Calculated properties

crystal & space group & system & theory & calculated band-gap energy [eV] \\
\hline
Ti3Si2GeN8 & No. 8 & at 10 GPa & GW (G₀W₀@PBEsol) & 1.96 \\
CuHg2GaS4 & No. 5 & - & PBEsol & 0.00 \\